DFT results

SrPbZrTiO$_6$ [#25], uniaxial [001] strain of -3% by DFT-PBE => lattice parameter a 5.720 angstrom, b lattice parameter 5.745 angstrom, unit-cell edge length c 4.159 angstrom, density 6.438 g/cc, average nearest-neighbor distance 2.077 angstrom, minimum first-shell coordination distance d$_{min}$ of Zr 2.008 angstrom